First-principles data

- inward diffusion of H at the Cu(100) surface, the most weakly bound atom of an adsorbed layer of 15.4 H atoms/nm² (9 per cell), with the others left on the surface, from its most stable site up to 2.15 Å deep to that 2.15 to 4.3 Å deep: r2SCAN+rVV10 on rescaled rev-vdW-DF2 geometries (remark: not checked against measurements; a host atom moved far off its site; metastable, as a structure with another adatom moved lies lower; the saddle leads to a state with another adatom moved) overall barrier height excluding zero-point energy 0.59 eV